Computed values

Crystal; Symmetry; Case; Theory; Work function Φ [eV]
Ir3MgTi2; P-3m1; (01-12) face; r2SCAN; 4.59